Simulation summary

As measured, MgSnO3 (R-3) has a = 5.234 Å (rhombohedral). At the DFT-PBE level, ilmenite-type MgSnO3 [R-3] shows a density of 5.441 g/cm³, a mean distance to the nearest neighbour of 2.059 Å, a lattice constant a of 5.320 Å, a lattice constant c of 14.27 Å and a mean distance from the Sn site to its 3 nearest neighbours of 2.054 Å. At the PET-OMAD-S (machine-learned potential) level, CuIn₅Se₈ [#216] shows a volume of 25.0 Å³/atom. At the DFT (LDA) level, In2AlAs3 [P-3m1] shows a calculated band gap of 0.00 eV. According to DFT (LDA), In2GaAlO6 [Cm] has a volume of 11.4 Å³/atom. According to GW (G0W0 from PBE), Ca2ZrSnO6 [P4/mmm] (on the lattice of Pb2ZrSnO6) has a calculated smallest direct gap of 3.957 eV. According to PBEsol+D3, K₅ClBr₄ [#139] has a calculated band gap of 4.57 eV. According to DFT-PBE, SSi3O8 [C2] has a calculated smallest direct gap of 4.424 eV. At the SCAN level, LiAu [P2/m] shows a density of states within about 0.2 eV of the Fermi level of 0.258 states/eV per atom. At the DFT-PBE level, HfNb3N4 [Imm2] (+3% biaxial strain in the (100) plane) shows a density of states within about 0.2 eV of the Fermi level of 0.362 states/eV per atom, an energy relative to the unstrained cell of 36.31 meV/atom and a mean in-plane stress, positive in tension of 16.85 GPa. At the DFT (LDA) level, CrN [I4/mmm] (+2% uniaxial strain along [001]) shows a calculated band gap of 0.00 eV. At the DFT-PBE level, a free-standing 2D crystal of germanium(II) sulfide (-1.5% in-plane biaxial strain) shows a mean distance to the nearest neighbour of 2.427 Å, a height between the outermost atoms of 2.570 Å, a shortest distance from Ge to its first shell of neighbours of 2.427 Å and a longest distance from Ge to its first shell of neighbours of 2.455 Å. At the GFN1-xTB (tight binding) level, HfTi₃O₈ [#8] (at p = 10 GPa) (remark: doubtful) shows a hole mass (harmonic mean over directions) of 2.636 m_e.